formula & space group & system & functional & remark & m$_{e}$* [m₀] & experiment \\
\hline
GaIn$_{2}$N$_{3}$ & P$\bar{3}$m1 & - & DFT-LDA & doubtful: the gap is so narrow that the bands may be inverted & 0.22 & - \\
MgSe$_{2}$Zn & P3m1 & - & rSCAN & - & 0.16 & - \\
NaCl-type INa & - & under an applied pressure of 1.5 GPa & r2SCAN meta-GGA & - & 0.28 & - \\
H2CdO2 & P-3m1 & -1.6% biaxial strain in the (0001) plane & DFT-LDA & - & 0.31 & - \\
O3-NaO$_{2}$Rh & - & - & DFT (PBEsol) & - & 0.85 & - \\
YAlN2 & P3m1 & +2% biaxial strain in the (0001) plane & DFT-LDA & - & 0.25 & - \\
zinc-blende ZnSe & F-43m & at 0.5 GPa & DFT (PBE) & - & 0.09 & ZnSe (zincblende, F-43m) at ambient pressure: electron mass 0.14 m_e (300 K) \\
wurtzite AlN & - & under uniaxial strain of +1.5% in the [1$\bar{1}$00] direction & r²SCAN+D3(BJ) & - & 0.31 & - \\
AlInN2 & R-3m & - & DFT (PBEsol) & doubtful & 0.19 & - \\
CGe & R$\bar{3}$m & under uniaxial strain of +1% in the [1$\bar{1}$00] direction & DFT-LDA & doubtful & 0.30 & - \\
antifluorite Na$_{2}$O & - & under uniaxial strain of -2% in the [001] direction & optB88-vdW & - & 0.34 & - \\
AlB$_{2}$N$_{3}$ & Imm2 & - & DFT (PBEsol) & - & 0.40 & - \\